Computed values

* SiH3 adsorbed on Co/Si-terminated CoSi(100) precovered with 0.6 iPr-dad per nm², 1.56 nm² cell, iPr-dad: 1,4-diisopropyl-1,4-diazabutadiene: RPBE//rev-vdW-DF2 (remark: the same calculation in rev-vdW-DF2 missed its lab check on clean surfaces) formation energy (against SiH4(g) and H2(g)) -0.72 eV
* interstitial H near the interface of HfSiO4 on Si(001), 7.6 Å into the amorphous HfSiO4 from interface 2, the lower (001) face of Si against HfSiO4, bonded to 1 O at charge +1, bonded to 1 Si at charge -1, Fermi level at the VBM of Si, against H2 molecules: hybrid DFT (HSE06) (remark: one site in one model; not checked against measurements) formation energy (charge +1) 0.35 eV, formation energy (charge -1) 1.24 eV
* interstitial O near the interface of amorphous Al2O3 on amorphous In3GaZn2O8, 2.8 Å into the amorphous In3GaZn2O8 from interface 1, bonded to 1 In + 1 O + 1 Zn at charge +2, bonded to 1 Al + 2 In + 1 Zn at charge -2, Fermi level at the VBM of amorphous In3GaZn2O8, against O2 molecules: hybrid DFT (HSE06) (remark: one site in one model; not checked against measurements) formation energy (charge +1) -0.64 eV
* Ni(NO) adsorbed on Al-terminated Ni2Al3(10-11): optB88-vdW//rev-vdW-DF2 (remark: the same calculation in rev-vdW-DF2 missed its lab check; a ligand is bound by another atom than usual; some starts fell apart, so it may be short-lived) formation energy (against Ni(s), NH3(g), H2O(g) and H2(g)) 0.78 eV